Calculated properties

Calculations on an interstitial H atom close to the interface between SiO2 and 4H-SiC(11-20) (z = 0.1 Å into a-SiO2 (z = 0 at interface 1), nearest bonded atoms 1 C at q = +1 and 2 Si at q = -1) with TASK (remark: one site in one model; the same calculation in HSE06 missed its lab check) yield a +1/0 trap level above the valence band edge of 4H-SiC of 1.67 eV.